[r²SCAN+U+rVV10] WMnMg2O6(10-10) surface (R3, rhombohedral): semilocal ionisation energy = 4.77 eV, semilocal electron affinity = 2.40 eV
[r2SCAN] Lu2Ba3O6(0 0 1) surface (I4/mmm, tetragonal): semilocal ionisation energy = 4.31 eV, semilocal electron affinity = 1.55 eV
[r²SCAN+rVV10] Cs2Cd2S3 (C2/m), (010) surface, atoms: as cut: semilocal ionisation energy = 4.51 eV, semilocal electron affinity = 2.58 eV
[r²SCAN+rVV10] AlCdSbTe(0 1 0) surface (Pmn21, orthorhombic), against: water: semilocal ionisation energy = 5.06 eV, semilocal electron affinity = 3.62 eV
[r²SCAN+rVV10] InCdPS(0 1 0) surface (Pmn21, orthorhombic): semilocal ionisation energy = 5.51 eV, semilocal electron affinity = 4.38 eV
[r²SCAN+D3] Cd5OS4(1 2 0) surface (I-4, tetragonal): semilocal ionisation energy = 6.22 eV, semilocal electron affinity = 5.09 eV
[r²SCAN+rVV10] LiGeSbSe3 (Pmn21), (010) surface: semilocal ionisation energy = 4.34 eV, semilocal electron affinity = 4.17 eV
[r²SCAN+rVV10] MgZn4Te5 (P3m1), (10-10) surface: semilocal ionisation energy = 5.46 eV, semilocal electron affinity = 3.63 eV
[r²SCAN+rVV10] Ca3SrO4(01-18) surface (R-3m, rhombohedral): semilocal ionisation energy = 4.24 eV, semilocal electron affinity = 0.31 eV
[r²SCAN+rVV10] GeTe2 (germanium ditelluride) (Fdd2, orthorhombic), (1 1 0) surface, against: water (remark: from the mean of two unlike faces): semilocal ionisation energy = 5.31 eV, semilocal electron affinity = 4.50 eV
[r²SCAN+rVV10] Ti2SrBa2O7(1 1 0) surface (I4/mmm, tetragonal): semilocal ionisation energy = 5.81 eV, semilocal electron affinity = 3.44 eV
[r²SCAN+rVV10] BeCu2SiS4(1 1 0) surface (I-4, tetragonal) (remark: a learned potential puts a cut that couldn't be used 0.14 J/m² lower): semilocal ionisation energy = 5.47 eV, semilocal electron affinity = 3.36 eV
[r2SCAN] CaAlSiN3 (CASN) (P21, monoclinic), (1 0 1) surface: semilocal ionisation energy = 5.05 eV, semilocal electron affinity = 1.21 eV
[r²SCAN+rVV10] Zr2Ca3O7(1 0 0) surface (Cmc21, orthorhombic): semilocal ionisation energy = 5.04 eV, semilocal electron affinity = 0.47 eV
[r²SCAN+rVV10] ZnMg2SeS2(1 1 0) surface (Cmc21, orthorhombic), against: ZnSe: semilocal ionisation energy = 6.64 eV, semilocal electron affinity = 3.26 eV
[r²SCAN+rVV10] InYSe3(0 1 0) surface (Cmc21, orthorhombic): semilocal ionisation energy = 6.31 eV, semilocal electron affinity = 4.59 eV
[r²SCAN+rVV10] In3AgSb2Te2(0 1 0) surface (Fmm2, orthorhombic), against: water: semilocal ionisation energy = 4.78 eV, semilocal electron affinity = 4.48 eV
[r²SCAN+rVV10] BeAg2SiS4(1 1 0) surface (I-4, tetragonal) (remark: a learned potential puts a cut that couldn't be used 0.07 J/m² lower): semilocal ionisation energy = 5.99 eV, semilocal electron affinity = 3.29 eV
[r²SCAN+rVV10] Cs3Te2S(1 1 -1) surface (C2/m, monoclinic): semilocal ionisation energy = 3.64 eV, semilocal electron affinity = 2.42 eV
[r²SCAN+rVV10] orthorhombic perovskite BTO(0 1 0) surface: semilocal ionisation energy = 6.29 eV, semilocal electron affinity = 3.72 eV; vs expt.: BaTiO3 (P4mm): electron affinity = 3.82 eV
[r²SCAN+rVV10] ZnAlSbTe (P3m1), (11-20) surface: semilocal ionisation energy = 4.83 eV, semilocal electron affinity = 3.62 eV
[r2SCAN] scheelite zirconium germanate(0 0 1) surface: semilocal ionisation energy = 7.96 eV, semilocal electron affinity = 3.39 eV
[r²SCAN+U+rVV10] NiAsO3 (P-31m), (10-10) surface: semilocal ionisation energy = 6.42 eV, semilocal electron affinity = 3.94 eV
[r²SCAN+rVV10] GaMgAgTe3(0 0 1) surface (C222, orthorhombic): semilocal ionisation energy = 5.41 eV, semilocal electron affinity = 4.57 eV
[r²SCAN+rVV10] rhombohedral Al4C3 (R-3m), (0001) surface, atoms: as cut: semilocal ionisation energy = 3.64 eV, semilocal electron affinity = 1.97 eV
[r²SCAN+rVV10] MoCa3O6(1 0 -2) surface (P21/c, monoclinic): semilocal ionisation energy = 5.12 eV, semilocal electron affinity = 2.34 eV
[r2SCAN] HgMg4S5(1 0 0) surface (Cmc21, orthorhombic): semilocal ionisation energy = 6.58 eV, semilocal electron affinity = 3.80 eV
[r2SCAN] MgGeAs2 (I-42d), (110) surface, against: GaAs: semilocal ionisation energy = 5.21 eV, semilocal electron affinity = 3.99 eV
[r²SCAN+rVV10] MgZn3O4 (Pmn21), (010) surface: semilocal ionisation energy = 6.47 eV, semilocal electron affinity = 4.55 eV
[r2SCAN] In2HfF6 (P-3m1), (0001) surface, against: water: semilocal ionisation energy = 4.33 eV, semilocal electron affinity = 3.04 eV
[r²SCAN+rVV10] ZrMo2O8 (C2/c), (110) surface: semilocal ionisation energy = 9.86 eV, semilocal electron affinity = 6.53 eV
[r²SCAN+rVV10] ZnHg3Te4(1 0 0) surface (P-43m, cubic): semilocal ionisation energy = 4.91 eV, semilocal electron affinity = 4.75 eV